First-principles data

rev-vdW-DF2 gives an adlayer of atomic C on Ir(100) (1.19 nm² cell) (remark: the surface itself rearranges; a forced packing, past saturation) a work function at an adsorbate density of 15.9 nm⁻² of 5.61 eV and a mean Bader charge per adsorbate at 15.9 per nm² of -0.48 e.